Simulation summary

| Compound | Space group | Theory | Result |
|---|---|---|---|
| RuSc$_{2}$LiO$_{6}$ | P2$_{1}$/c | r2SCAN shifted to the HSE06 gap | static index of refraction (electronic only) 2.36; optical dielectric constant 5.55; n(589 nm) 2.52; optical anisotropy Δn in the long-wavelength limit 0.089; double refraction for 589 nm light 0.110; direct-transition absorption onset at α = 1 × 10⁴ cm⁻¹ 2.69 eV |
| ZnCuCl$_{4}$ | P-1 | HSE | calculated E$_{g}$^dir 3.02 eV |
| HgBaF$_{4}$ | C2/c | r²SCAN | mean Bader effective charge Q$_{B}$ of Ba 1.73 e; mean Bader effective charge Q$_{B}$ of Hg 1.32 e; mean Bader effective charge Q$_{B}$ of F -0.76 e |
| La$_{5}$Sb$_{2}$ | C2/c | r2SCAN+rVV10 | La 5d orbital occupancy per atom 2.2; occupied La 5d band center relative to the Fermi level -1.37 eV; La 4f orbital occupancy per atom 0.1; occupied La 4f band center relative to the Fermi level -1.26 eV; Sb 5s orbital occupancy per atom 1.4; occupied Sb 5s band center relative to the Fermi level -9.35 eV |